Simulation summary

We ran vdW-DF3-opt1 on AlKTe2 (space group C2) and found that its mean electron effective mass is 0.72 m_e.
We ran mBJ on Mg2HfTiN4 (space group P2/m) and found that its mean electron effective mass is 0.56 m_e.
We ran AM05 on InAgC4P2N2 (space group Cmm2) and found that its mean electron effective mass is 1.47 m_e.
When La2SrS2H4 (space group I4/mmm) is calculated with r²SCAN (remark: doubtful: two programs disagree under PBEsol), the mean electron effective mass is 1.06 m_e.
We ran r²SCAN on Sn2Ge2SSe3 (space group R3m) (remark: doubtful: the gap is so narrow that the bands may be inverted) and found that its mean electron effective mass is 0.28 m_e.
We ran GAM on TlAgCs2Cl4F2 (space group I4/mmm) and found that its mean electron effective mass is 0.36 m_e.
When Mg2Na2SbAs (space group P4mm) (1 + 1 superlattice) is calculated with r2SCAN+rVV10, the mean electron effective mass is 0.22 m_e.
When Si2ClF5 (space group I4mm) is calculated with HSE, the mean electron effective mass is 1.11 m_e.